Simulation summary

According to DFT-r2SCAN, MoTi3Se6 in R-3 (at the lattice parameters of Zr3MoSe6) has a density of states within about 0.2 eV of the Fermi level of 0.440 states/eV per atom, a spin polarisation near the Fermi level of 69.49 % and a largest spin moment on one atom of 1.856 μB.